Task: estimate the harmonic transition-state theory on RPBE//rev-vdW-DF2 result for *CH3CH(CH3)CH3 → *CH3C(CH3)CH3 + *H on the Al/Ru-terminated RuAl(110) facet.
Answer: log10 of the reverse rate coefficient in s⁻¹ per surface site at 300 °C, for unit coverages of the reacting species 8.8 and base-10 logarithm of the reactive sticking coefficient at 300 °C -14.2

Task: estimate the harmonic transition-state theory on rev-vdW-DF2 result for the reaction Ru(Me-amd)* → Ru* + Me-amd* on Ru(10-15) precovered with 13.3 O per nm² (1.35 nm² cell, Me-amd: N,N'-dimethylacetamidinate) (remark: this method missed its lab check on clean surfaces' barriers; the layer rearranges into a higher form than its reference, and a lower one may exist; the search may have missed a lower arrangement of the layer; no saddle, and the path may rise further; may be too fast, as any rise to the separated fragments isn't counted).
Answer: log10 of the reverse rate coefficient in s⁻¹ per surface site at 300 °C, for unit coverages of the reacting species 12.6

Q: What does harmonic transition-state theory on optB88-vdW//rev-vdW-DF2 give for the reaction Si3H8* → SiH3SiH2SiH2* + H* on Si-terminated tetragonal WSi2(112) precovered with 14.5 Si per nm² (1.24 nm² cell) (remark: the same calculation in rev-vdW-DF2 missed its lab check on clean surfaces' barriers; the surface itself rearranges; an adsorbed state may be short-lived; the barrier may be far too high, as the path may not begin at the reactant's lowest pose; the search may have missed a lower arrangement of the layer)?
A: The log10 of the reverse rate coefficient in s⁻¹ per surface site at 300 °C, for unit coverages of the reacting species is -4.4.

Task: estimate the harmonic transition-state theory on rev-vdW-DF2 result for the reaction SiH4* → SiH3* + H* on Si-terminated tetragonal MoSi2(112) precovered with 1.8 C6H6 per nm² (1.65 nm² cell) (remark: this method missed its lab check on clean surfaces' barriers; an adsorbed state may be short-lived).
Answer: log10 of the reverse rate coefficient in s⁻¹ per surface site at 300 °C, for unit coverages of the reacting species 3.7

Q: What does harmonic transition-state theory on RPBE//rev-vdW-DF2 give for the reaction RuCl2* → RuCl* + Cl* on Ru/Si-terminated CsCl-type RuSi(110) precovered with 14.4 Si per nm² (0.97 nm² cell) (remark: an adsorbed state may be short-lived; the surface itself rearranges; the saddle has no imaginary mode on a rigid slab; a lower path, on which other bonds change too, may exist)?
A: The log10 of the reverse rate coefficient in s⁻¹ per surface site at 300 °C, for unit coverages of the reacting species is 3.8.

Q: What does harmonic transition-state theory on rev-vdW-DF2 give for the reaction Si2H6* → 2 SiH3* on Mo(321) precovered with 3.0 (CH3)3CN per nm² (1.67 nm² cell) (remark: this method missed its lab check on clean surfaces' barriers; the layer has a lower arrangement that the search missed; the layer rearranges into a higher form than its reference, and a lower one may exist; the search may have missed a lower arrangement of the layer; the path may rise further; only an estimate, as no saddle converged; may be too fast, as any rise to the separated fragments isn't counted; further bonds break past the saddle)?
A: The log10 of the reverse rate coefficient in s⁻¹ per surface site at 300 °C, for unit coverages of the reacting species is -17.4.

Q: What does harmonic transition-state theory on rev-vdW-DF2 give for the reaction Al(EtCp)I2* → Al(EtCp)I* + I* on Al/Co-terminated CoAl(110) (remark: this method missed its lab check on barriers; an adsorbate's ring lies on the surface, and has nearly left its metal; the barrier may be far too high, as the path may not begin at the reactant's lowest pose)?
A: The log10 of the reverse rate coefficient in s⁻¹ per surface site at 300 °C, for unit coverages of the reacting species is 6.3.

Task: estimate the harmonic transition-state theory on RPBE//rev-vdW-DF2 result for the reaction Ni(CH3N(CH3)CH2C(CH3)O)(dmap)* → Ni(dmap)* + CH3N(CH3)CH2C(CH3)O* on Al-terminated NiAl(100) (dmap: 1-dimethylamino-2-propoxide) (remark: an earlier saddle may be higher).
Answer: log10 of the reverse rate coefficient in s⁻¹ per surface site at 300 °C, for unit coverages of the reacting species -4.2

Q: What does harmonic transition-state theory on optB88-vdW//rev-vdW-DF2 give for the surface reaction Mo(NH3)(CO)4(ads) → Mo(CO)4(ads) + NH3(ads) on Mo/N-terminated β-Mo2N(001) (remark: the same calculation in rev-vdW-DF2 missed its lab check on barriers; a bond is so stretched that an adsorbate may be little more than its pieces; a ligand is bound by another atom than usual; the program warned about an electronic state; only an estimate, as no saddle converged)?
A: The log10 of the reverse rate coefficient in s⁻¹ per surface site at 300 °C, for unit coverages of the reacting species is 9.0.

Task: estimate the harmonic transition-state theory on RPBE//rev-vdW-DF2 result for the reaction Si2H6* → 2 SiH3* on Rh(211) precovered with 1.7 hfac per nm² (1.78 nm² cell, hfac: hexafluoroacetylacetonate) (remark: an adsorbed state may be short-lived; the layer has a lower arrangement that the search missed; the layer rearranges into a higher form than its reference, and a lower one may exist; the search may have missed a lower arrangement of the layer; the path may rise further; only an estimate, as no saddle converged).
Answer: log10 of the reverse rate coefficient in s⁻¹ per surface site at 300 °C, for unit coverages of the reacting species -28.2

Q: What does harmonic transition-state theory on r²SCAN+rVV10//rev-vdW-DF2 give for the reaction [CH3][N]1[SiH]2[N]([CH3])[C]12[CH3]* → cyclo[C(CH3)N(CH3)SiHN(CH3)]* on Ni/Si-terminated NiSi(010) (axes b < a < c) (remark: the same calculation in rev-vdW-DF2 missed its lab check on barriers; it probably has a faster way to split; an earlier saddle may be higher; further bonds break past the saddle)?
A: The log10 kb(300 °C) in s⁻¹, backward reaction is 12.3 and the base-10 logarithm of the reactive sticking coefficient at 300 °C is 0.0.

Q: What does harmonic transition-state theory on optB88-vdW//rev-vdW-DF2 give for the surface reaction Si2H6* + F* → SiH3SiH2* + HF* on the Si-terminated Mo5Si3(110) surface (remark: the same calculation in rev-vdW-DF2 missed its lab check on barriers; an earlier saddle may be higher; a reactant or product has no intact minimum)?
A: The log10 of the reverse rate coefficient in s⁻¹ per surface site at 300 °C, for unit coverages of the reacting species is 9.0.

Q: What does harmonic transition-state theory on r²SCAN+rVV10//rev-vdW-DF2 give for the reaction Cu(cyclo[CH2CH2CHCHCH2CHCHCH])(hfac)* → Cu(hfac)* + cyclo[CH2CH2CHCHCH2CHCHCH]* on Al/Cu-terminated θ-CuAl2(101) (hfac: hexafluoroacetylacetonate) (remark: the same calculation in rev-vdW-DF2 missed its lab check on barriers)?
A: The log10 of the reverse rate coefficient in s⁻¹ per surface site at 300 °C, for unit coverages of the reacting species is 5.1.

Q: What does harmonic transition-state theory on rev-vdW-DF2 give for the reaction Al(CH3CH(CH2)CH3)2(iPr-amd)* → Al(CH3CH(CH2)CH3)2* + iPr-amd* on Al/Cu-terminated η2-CuAl(001) (axes b < c < a) (iPr-amd: N,N'-diisopropylacetamidinate) (remark: this method missed its lab check on barriers; no saddle, as the path falls straight to the products)?
A: The log10 of the reverse rate coefficient in s⁻¹ per surface site at 300 °C, for unit coverages of the reacting species is 5.7 and the base-10 logarithm of the reactive sticking coefficient at 300 °C is 0.0.

Task: estimate the harmonic transition-state theory on r²SCAN+rVV10//rev-vdW-DF2 result for the reaction CH3* → CH2* + H* on Si-terminated Mo3Si(110) precovered with 7.4 CH3 per nm² (lateral cell area: 1.35 nm²) (remark: the same calculation in rev-vdW-DF2 missed its lab check on clean surfaces' barriers; the layer rearranges into a lower form than its reference; the layer has a lower arrangement that the search missed; the barrier may be too high, as the path starts above the reactants' lowest state).
Answer: log10 of the reverse rate coefficient in s⁻¹ per surface site at 300 °C, for unit coverages of the reacting species 6.9

Q: What does harmonic transition-state theory on r²SCAN+rVV10//rev-vdW-DF2 give for the dissociation step *W(CO)5 → *W(CO)4 + *CO on the (110) facet of W (remark: the same calculation in rev-vdW-DF2 missed its lab check on barriers; a ligand is bound by another atom than usual; the barrier may be too low, as DFT didn't follow the whole path)?
A: The log10 of the reverse rate coefficient in s⁻¹ per surface site at 300 °C, for unit coverages of the reacting species is 4.7.

Task: estimate the harmonic transition-state theory on RPBE//rev-vdW-DF2 result for the reaction TiCp2* → Ti(cyclo[CCHCHCHCH])(Cp)* + H* on Si/Ti-terminated Ti5Si3(0001) (remark: the program warned about an electronic state; an adsorbate's ring lies on the surface, and has nearly left its metal).
Answer: log10 of the reverse rate coefficient in s⁻¹ per surface site at 300 °C, for unit coverages of the reacting species -4.5

Task: estimate the harmonic transition-state theory on RPBE//rev-vdW-DF2 result for the Al(CH3)3* → Al(CH3)2* + CH3* step on a mixed Al/Rh-terminated RhAl(110) slab carrying 7.9 co-adsorbed CH3 per nm² beforehand (lateral cell area: 1.01 nm²) (remark: the barrier may be too high, as the path starts above the reactants' lowest state).
Answer: log10 of the reverse rate coefficient in s⁻¹ per surface site at 300 °C, for unit coverages of the reacting species 9.7 and log10 of the probability of reaction per impinging gas molecule at 300 °C, provided the layer does not block it -36.0

Q: What does harmonic transition-state theory on RPBE//rev-vdW-DF2 give for the decomposition of surface-bound SiHCl3 to surface-bound SiHCl2 and Cl on Si-terminated PtSi(011) (b < a < c) bearing an F precoverage of 5.1 per nm² (lateral cell area: 1.58 nm²) (remark: the surface itself rearranges; the layer rearranges into a higher form than its reference, and a lower one may exist)?
A: The log10 of the reverse rate coefficient in s⁻¹ per surface site at 300 °C, for unit coverages of the reacting species is -2.4.

Task: estimate the harmonic transition-state theory on optB88-vdW//rev-vdW-DF2 result for the dissociation step *Pt(CH3)2(CO)2 → *Pt(CH3)(CO)2 + *CH3 on the (111) facet of Pt (remark: the same calculation in rev-vdW-DF2 missed its lab check on barriers; a ligand is bound by another atom than usual).
Answer: log10 of the reverse rate coefficient in s⁻¹ per surface site at 300 °C, for unit coverages of the reacting species 3.7

Task: estimate the harmonic transition-state theory on r²SCAN+rVV10//rev-vdW-DF2 result for the reaction SiH3Cl* → SiH2Cl* + H* on Si-terminated CoSi2(111) precovered with 5.4 Co per nm² (1.12 nm² cell) (remark: the same calculation in rev-vdW-DF2 missed its lab check on clean surfaces' barriers; may include the slab's own magnetism; DFT didn't follow the whole path).
Answer: log10 of the reverse rate coefficient in s⁻¹ per surface site at 300 °C, for unit coverages of the reacting species 8.3 and base-10 logarithm of the reactive sticking coefficient at 300 °C 0.0

Q: What does harmonic transition-state theory on r²SCAN+rVV10//rev-vdW-DF2 give for Si3H8* → SiH3SiH2SiH2* + H* on I-precovered, Si-terminated TaSi2(10-12) (6.5 I/nm²) (lateral cell area: 1.53 nm²) (remark: the same calculation in rev-vdW-DF2 missed its lab check on clean surfaces' barriers; the surface itself rearranges; an adsorbed state may be short-lived; the search may have missed a lower arrangement of the layer; the barrier may be far too high, as the top wasn't joined to the reactant; no saddle, as the path falls straight to the products; further bonds break past the saddle)?
A: The log10 of the reverse rate coefficient in s⁻¹ per surface site at 300 °C, for unit coverages of the reacting species is 6.7.

Task: estimate the harmonic transition-state theory on rev-vdW-DF2 result for the Al(C2H5)I* → Al(C2H5)* + I* step on Al-terminated D0₂₃-ZrAl3(110) (remark: this method missed its lab check on barriers; no saddle was found on the path).
Answer: log10 of the reverse rate coefficient in s⁻¹ per surface site at 300 °C, for unit coverages of the reacting species 11.9

Task: estimate the harmonic transition-state theory on optB88-vdW//rev-vdW-DF2 result for the reaction Ir(cyclo[C(CHCH3)CHCHCHCH])(cod)* → Ir(cod)* + cyclo[C(CHCH3)CHCHCHCH]* on Ir(211) (cod: 1,5-cyclooctadiene) (remark: the same calculation in rev-vdW-DF2 missed its lab check on barriers).
Answer: log10 of the reverse rate coefficient in s⁻¹ per surface site at 300 °C, for unit coverages of the reacting species -2.5